monoclinic lanthanum silver selenide LaAgSe2 in #14, (102) slab by DFT-r2SCAN → ionization potential (IP) 4.7 eV
orthorhombic Ta2WRe intermetallic in #65 by DFT-r2SCAN → atomic volume 16 Å^3/atom
trigonal PbSb4Te7 in #164 by rev-vdW-DF2 → atomic volume 33 Å^3/atom
CaZr2N3 in C2/m by DFT-r2SCAN → calculated density 5.77 g/cm³, E_hull (compound itself excluded from the hull) 12 meV per atom, E_coh per atom 6.46 eV atom⁻¹, density of states at the Fermi energy 0.20 per eV per atom